DFT results

We ran HISS+SOC on In5GaSb6(100) (C2, no. 5) (20.5 Å film) (remark: doubtful: it includes the strain energy of another functional's geometry) and found that its surface energy is 0.50 J/m². When Co2NiAg(110) (P4mm, no. 99) (7.3 Å film) is calculated with MACE-MPA-0 (machine-learned potential), the surface energy is 1.63 J/m². We ran HSEsol on the (001) surface of MnP-type FeAs (Pnma) (8.9 Å film) (remark: not the ground state; doubtful: it includes the strain energy of another functional's geometry) and found that its surface energy is 0.79 J/m². We ran DFT-r2SCAN on SrNiCu2(10-10) (R-3m, no. 166) (3.6 Å film) and found that its surface energy is 1.38 J/m². When Sr2HfPbO6(010) (P21/c, no. 14) (11.8 Å film) is calculated with TPSS (remark: doubtful: it includes the strain energy of another functional's geometry), the surface energy is 1.08 J/m². When TiV2C2(11-20) (R-3m, no. 166) (10.3 Å film) is calculated with DFT-r2SCAN, the surface energy is 3.47 J/m². We ran DFT-r2SCAN on V3Cr2(001) (I4/mmm, no. 139) (21.8 Å film) and found that its surface energy is 2.76 J/m². We ran PBEsol+SOC on NpAs2(100) (P4/nmm, no. 129) (7.8 Å film) and found that its surface energy is 1.46 J/m².